{"compound": "pekovite (SrSi2B2O8)", "method": "DFT-r2SCAN", "electron density of states mass [m_e]": 0.53, "effective density of conduction states at 300 K [per cm³]": 9.6e+18, "distance to the next conduction band [eV]": 1.25, "hole mass [m_e]": 18, "hole density of states mass [m_e]": 20, "effective density of valence states at 300 K [per cm³]": 2.3e+21}